Q: What does a collision-limit estimate on ωB97M(2)//PBE0-D3(BJ) with Lindemann falloff give for the gas-phase reaction CH3CH2C(O)CHCHCCH → CH2C(O)CHCHCCH + CH3 (remark: not checked against measurements)?
A: The log10 of an upper bound on the rate constant in s⁻¹ (300 °C, in 100 Pa of N2) is -13.7.

Task: estimate the HISS result for P on Si's site in HfSiO4 (I41/amd) (net spin 0 μB at charge +1 and 1 μB at charge 0) (remark: one charge is never the lowest (negative U); this method missed its lab check).
Answer: transition level above valence band (+1/0) 7.54 eV and transition level below conduction band (+1/0) 0.67 eV

Task: estimate the PBEsol + Landauer transport result for Mn at the (11-22)[1-100] symmetric tilt grain boundary in hcp Ru (substituting for Ru, 1.06 solute atoms per nm²) (remark: the same calculation in r2SCAN missed its lab check on pure metals' clean boundaries; the functionals differ widely on the added resistance; what a magnetic solute adds depends strongly on the functional; may not be converged).
Answer: specific resistance added to the clean boundary's 0.036 fΩ m², specific resistance 0.429 fΩ m², mean electron reflection probability 41.8 % and Landauer conductance per area 0.9736 ×10¹⁵ S/m²

Q: What does r2SCAN with half a core hole give for an O atom (neighbours In at 2.08 Å (which has 6 O), In at 2.10 Å (5 O), In at 2.10 Å (5 O)) in In-Ga-Zn oxide (amorphous, 3:1:2 metal atomic ratio) (defect-free quenched configuration #4, spectral broadening 1 eV, measured ZnO peak used as the energy calibration standard) (remark: not checked against measurements; a learned potential made the glass)?
A: The peak cross-section of the O K-edge absorption (1st of 3 peaks) is 0.79 Mb, the peak cross-section of the O K-edge absorption (2nd of 3 peaks) is 0.61 Mb and the peak cross-section of the O K-edge absorption (3rd of 3 peaks) is 1.06 Mb.

Task: estimate the GGA-PBEsol result for the band of the O-H stretch of OH bonded to two Al (the higher in wavenumber of 2 such; 3 modes per cell) at the reacting site before the step O-H* + SiCl4 → O-SiCl3* + HCl on hydroxylated α-Al<sub>2</sub>O<sub>3</sub>(0001) slab bearing 15.3 bridging OH per square nanometer of surface (supercell cross-section 1.4 nm²) (remark: such values missed their lab check in r2SCAN+rVV10).
Answer: harmonic wavenumber (intensity-weighted mean) 3757 cm-1

Task: estimate the rev-vdW-DF2 result for the band of the wag of CH2 bonded to C and N (mixed with the umbrella of CH3 bonded to C; 3 modes per cell) at the reacting site after the step Hf(NEtMe)4 → Hf(NEtMe)3* + NEtMe* on adsorbate-free Si(100) with tilted dimers in a p(2×2) arrangement (supercell cross-section 1.2 nm²) (remark: not checked against measurements; the product may have lower forms).
Answer: infrared intensity (per cell, field normal to the surface) 9.7 km/mol

Task: estimate the PBE0-D3(BJ)//ωB97X-D3(BJ) result for gaseous MeNO2 (name: nitromethane) (remark: this method's mean absolute error is over its lab check's limit).
Answer: adiabatic electron affinity 0.24 eV

Task: estimate the r2SCAN meta-GGA result for an In atom (bonded to 6 O; to 5 O without the defect; 3.78 Å from the defect) at interstitial H (charge +1; as a hydroxyl; nearest metals In at 2.6 Å, In at 2.6 Å, In at 2.8 Å, In at 2.8 Å and In at 3.5 Å) in amorphous In2O3 (remark: such values missed their lab check, which had only other elements; a learned potential made the glass).
Answer: quadrupole coupling C_Q of ¹¹⁵In -326 MHz and field-gradient asymmetry η 0.70

Q: What does binary-encounter-Bethe (BEB) theory on Hartree-Fock orbitals with an ωB97M-V threshold give for gaseous HfCp (name: (cyclopentadienyl)hafnium) (remark: not checked against measurements; its ionization threshold is unsure; Hartree-Fock's electronic state may differ from DFT's)?
A: The peak total electron-impact ionization cross section is 16.7 Å² and the electron energy at the peak of the ionization cross section is 62 eV.

Task: estimate the harmonic transition-state theory on optB88-vdW//rev-vdW-DF2 result for the reaction Al(CH3)ClF* → Al(CH3)F* + Cl* on Al-terminated RuAl(100) (remark: the same calculation in rev-vdW-DF2 missed its lab check on barriers).
Answer: log10 of the forward rate constant in s⁻¹ (200 °C) 7.2, log10 of the forward rate constant in s⁻¹ (300 °C) 8.2, log10 of the forward rate constant in s⁻¹ (400 °C) 9.0, log10 of the backward rate constant in s⁻¹ (300 °C, per site at unit coverages) 11.7 and log10 of the reaction probability per collision from the gas (300 °C) 0.0

Task: estimate the HSE06 on r2SCAN geometries result for a Zn atom (with a share of the trapped electrons; neighbours O at 1.94, 2.00 and 2.20 Å; nearest metal In at 2.67 Å; 1.86 Å from the defect) at an O vacancy (charge 0; the missing O was bonded to 2 In, 1 Ga and 1 Zn; nearest metals In at 1.8 Å, Zn at 1.9 Å, Ga at 2.2 Å, In at 2.7 Å and Zn at 3.2 Å) in amorphous InGaZnO4 (remark: such values missed their lab check; a learned potential made the glass).
Answer: quadrupole coupling C_Q of ⁶⁷Zn 19.7 MHz and field-gradient asymmetry η 0.79

Task: estimate the r2SCAN-D4//ωB97X-D3(BJ) result for the Br⁻ + IrOBr<sub>2</sub>⁺ ion-pair channel of gas-phase IrOBr<sub>3</sub> under electron impact (remark: not checked against measurements).
Answer: thermochemical threshold energy at 0 K 7.70 eV